DFT results

We ran HSE on a nanosheet of PdPtBr₄ and found that its computed band-gap energy is 2.5 eV.